Q: What does DFT-r2SCAN give for Sr$_{4}$AgAu$_{2}$ in Cm?
A: The mean Bader atomic volume of strontium is 25.7 Å^3, the mean Bader atomic volume of silver is 46.1 Å^3 and the mean Bader atomic volume of gold is 45.3 Å^3.

Q: What does r²SCAN+rVV10 give for C$_{15}$H$_{15}$Br$_{2}$NO$_{4}$ in P$\bar{1}$?
A: The mean Bader atomic volume of carbon is 8.5 Å^3, the mean Bader atomic volume of hydrogen is 6.7 Å^3, the mean Bader atomic volume of oxygen is 16.1 Å^3, the mean Bader atomic volume of nitrogen is 11.1 Å^3 and the mean Bader atomic volume of bromine is 35.4 Å^3.

Task: estimate the r²SCAN+rVV10 result for CsAuCl$_{2}$ in P6$_{3}$/mmc.
Answer: mean Bader atomic volume of cesium 38.8 Å^3, mean Bader atomic volume of gold 36.5 Å^3 and mean Bader atomic volume of chlorine 33.7 Å^3

Q: What does DFT-r2SCAN give for YbTaRu$_{2}$ in P4/mmm?
A: The mean Bader atomic volume of ytterbium is 14.3 Å^3, the mean Bader atomic volume of tantalum is 13.3 Å^3 and the mean Bader atomic volume of ruthenium is 20.6 Å^3.

Task: estimate the DFT-r2SCAN result for Ba3ScRhO6 in R-3c.
Answer: mean Bader atomic volume of barium 22.5 Å^3, mean Bader atomic volume of scandium 9.1 Å^3, mean Bader atomic volume of rhodium 11.8 Å^3 and mean Bader atomic volume of oxygen 13.5 Å^3

Q: What does DFT-r2SCAN give for Sr$_{3}$CaAu$_{6}$Sn$_{4}$ in R$\bar{3}$m?
A: The mean Bader atomic volume of strontium is 18.7 Å^3, the mean Bader atomic volume of calcium is 12.4 Å^3, the mean Bader atomic volume of gold is 28.6 Å^3 and the mean Bader atomic volume of tin is 26.2 Å^3.

Task: estimate the DFT-r2SCAN result for V$_{2}$Rh$_{3}$Pt$_{3}$ in Pmmm.
Answer: mean Bader atomic volume of vanadium 9.1 Å^3, mean Bader atomic volume of rhodium 14.7 Å^3 and mean Bader atomic volume of platinum 16.9 Å^3

Task: estimate the r²SCAN+U result for AgNi(SO$_{4}$)$_{2}$ in C2/m.
Answer: mean Bader atomic volume of silver 15.7 Å^3, mean Bader atomic volume of nickel 8.7 Å^3, mean Bader atomic volume of sulfur 3.5 Å^3 and mean Bader atomic volume of oxygen 14.0 Å^3

Task: estimate the DFT-r2SCAN result for Mg$_{4}$In$_{7}$Sn in P$\bar{1}$.
Answer: mean Bader atomic volume of magnesium 8.9 Å^3, mean Bader atomic volume of indium 31.6 Å^3 and mean Bader atomic volume of tin 32.4 Å^3

Q: What does DFT-r2SCAN give for TiVC in P3m1?
A: The mean Bader atomic volume of titanium is 10.7 Å^3, the mean Bader atomic volume of vanadium is 13.2 Å^3 and the mean Bader atomic volume of carbon is 11.7 Å^3.

Q: What does r²SCAN+rVV10 give for Y10Sb3Te3 in P-62m?
A: The mean Bader atomic volume of yttrium is 20.4 Å^3, the mean Bader atomic volume of antimony is 39.3 Å^3 and the mean Bader atomic volume of tellurium is 37.5 Å^3.

Task: estimate the DFT-r2SCAN result for Ca2Y in Cmcm.
Answer: mean Bader atomic volume of calcium 28.5 Å^3 and mean Bader atomic volume of yttrium 59.5 Å^3

Q: What does DFT-r2SCAN give for Rb$_{6}$Ti$_{2}$O$_{7}$ in P2$_{1}$/c?
A: The mean Bader atomic volume of rubidium is 26.7 Å^3, the mean Bader atomic volume of titanium is 8.4 Å^3 and the mean Bader atomic volume of oxygen is 19.5 Å^3.

Q: What does DFT-r2SCAN give for Sc$_{2}$Mn$_{3}$Ru in C2/m?
A: The mean Bader atomic volume of scandium is 11.6 Å^3, the mean Bader atomic volume of manganese is 16.8 Å^3 and the mean Bader atomic volume of ruthenium is 24.2 Å^3.

Q: What does DFT-r2SCAN give for Sr$_{2}$PdGaN in P2$_{1}$/m?
A: The mean Bader atomic volume of strontium is 20.0 Å^3, the mean Bader atomic volume of palladium is 35.9 Å^3, the mean Bader atomic volume of gallium is 19.5 Å^3 and the mean Bader atomic volume of nitrogen is 19.4 Å^3.

Q: What does DFT-r2SCAN give for Co$_{3}$Ga in I4/mmm?
A: The mean Bader atomic volume of cobalt is 11.5 Å^3 and the mean Bader atomic volume of gallium is 11.9 Å^3.

Q: What does DFT-r2SCAN give for Hf3Pd4P4 in Pm?
A: The mean Bader atomic volume of hafnium is 13.0 Å^3, the mean Bader atomic volume of palladium is 17.2 Å^3 and the mean Bader atomic volume of phosphorus is 18.7 Å^3.

Task: estimate the DFT-r2SCAN result for Ba$_{2}$PdZn$_{3}$Ga$_{4}$ in P$\bar{4}$m2.
Answer: mean Bader atomic volume of barium 26.0 Å^3, mean Bader atomic volume of palladium 22.8 Å^3, mean Bader atomic volume of zinc 19.5 Å^3 and mean Bader atomic volume of gallium 21.3 Å^3

Q: What does DFT-r2SCAN give for GeRuSe in Pmn2$_{1}$?
A: The mean Bader atomic volume of germanium is 16.4 Å^3, the mean Bader atomic volume of ruthenium is 16.2 Å^3 and the mean Bader atomic volume of selenium is 19.4 Å^3.

Task: estimate the DFT-r2SCAN result for Ti$_{5}$Co$_{6}$Zn in Immm.
Answer: mean Bader atomic volume of titanium 9.6 Å^3, mean Bader atomic volume of cobalt 15.7 Å^3 and mean Bader atomic volume of zinc 13.1 Å^3

Q: What does DFT-r2SCAN give for ZrGa$_{2}$ in Imma?
A: The mean Bader atomic volume of zirconium is 15.9 Å^3 and the mean Bader atomic volume of gallium is 18.2 Å^3.

Task: estimate the r²SCAN+rVV10 result for C$_{3}$H$_{8}$N$_{10}$O$_{4}$ in P$\bar{1}$.
Answer: mean Bader atomic volume of carbon 6.3 Å^3, mean Bader atomic volume of hydrogen 3.1 Å^3, mean Bader atomic volume of oxygen 14.7 Å^3 and mean Bader atomic volume of nitrogen 12.3 Å^3

Q: What does DFT-r2SCAN give for Ag4MnGe2S7 in Cc?
A: The mean Bader atomic volume of silver is 21.8 Å^3, the mean Bader atomic volume of manganese is 14.1 Å^3, the mean Bader atomic volume of germanium is 13.2 Å^3 and the mean Bader atomic volume of sulfur is 26.0 Å^3.

Q: What does r²SCAN+U give for FeTiIrO$_{6}$ in P$\bar{3}$1c?
A: The mean Bader atomic volume of iron is 7.7 Å^3, the mean Bader atomic volume of titanium is 6.7 Å^3, the mean Bader atomic volume of iridium is 11.2 Å^3 and the mean Bader atomic volume of oxygen is 11.4 Å^3.

Task: estimate the DFT-r2SCAN result for Rb$_{2}$In$_{2}$SnO$_{6}$ in C2/m.
Answer: mean Bader atomic volume of rubidium 23.9 Å^3, mean Bader atomic volume of indium 12.2 Å^3, mean Bader atomic volume of tin 10.4 Å^3 and mean Bader atomic volume of oxygen 15.4 Å^3

Task: estimate the DFT-r2SCAN result for SrPt$_{2}$Si in P6$_{2}$22.
Answer: mean Bader atomic volume of strontium 17.9 Å^3, mean Bader atomic volume of platinum 25.6 Å^3 and mean Bader atomic volume of silicon 12.1 Å^3

Task: estimate the DFT-r2SCAN result for Sc$_{12}$Mg$_{3}$Zr in P4/mmm.
Answer: mean Bader atomic volume of scandium 22.3 Å^3, mean Bader atomic volume of magnesium 26.1 Å^3 and mean Bader atomic volume of zirconium 45.9 Å^3

Q: What does DFT-r2SCAN give for BaAuZn$_{2}$P in I4mm?
A: The mean Bader atomic volume of barium is 24.7 Å^3, the mean Bader atomic volume of gold is 26.1 Å^3, the mean Bader atomic volume of zinc is 15.5 Å^3 and the mean Bader atomic volume of phosphorus is 24.8 Å^3.

Q: What does r²SCAN+rVV10 give for Ni$_{5}$Ga$_{2}$Te$_{4}$ in P$\bar{3}$m1?
A: The mean Bader atomic volume of nickel is 12.7 Å^3, the mean Bader atomic volume of gallium is 14.5 Å^3 and the mean Bader atomic volume of tellurium is 25.4 Å^3.

Q: What does r²SCAN+rVV10 give for K4Re2OCl10 in I4/mmm?
A: The mean Bader atomic volume of potassium is 20.6 Å^3, the mean Bader atomic volume of rhenium is 13.0 Å^3, the mean Bader atomic volume of oxygen is 13.1 Å^3 and the mean Bader atomic volume of chlorine is 29.4 Å^3.

Q: What does r²SCAN+rVV10 give for Fr$_{2}$AgCl$_{4}$ in P4/mmm?
A: The mean Bader atomic volume of francium is 42.0 Å^3, the mean Bader atomic volume of silver is 24.0 Å^3 and the mean Bader atomic volume of chlorine is 34.0 Å^3.

Q: What does DFT-r2SCAN give for Sr$_{2}$Mg$_{3}$In in R$\bar{3}$m?
A: The mean Bader atomic volume of strontium is 23.6 Å^3, the mean Bader atomic volume of magnesium is 26.8 Å^3 and the mean Bader atomic volume of indium is 53.1 Å^3.